Computed values

crystal	symmetry	system	method	remark	defect concentration at which κ<sub>latt</sub>(300 K) is 10% below its defect-free value [cm⁻³]	defect concentration at which κ<sub>latt</sub>(300 K) is 50% below its defect-free value [cm⁻³]
4H-SiC	P63mc	Y on C's site, 4H polytype, quasi-cubic (k) C site, charge +3, Y relaxed off the site, like an interstitial beside a vacancy, no free-carrier scattering, averaged over directions	PBEsol (partly with r2SCAN force constants) + T-matrix and Boltzmann transport	the same calculation in r2SCAN missed its lab check on dopants that give free carriers; the defect's scattering is probably a little low; from a small supercell, whose images affect the defect strongly; sensitive to a small gap between the defect's levels	1.1e+18	2e+19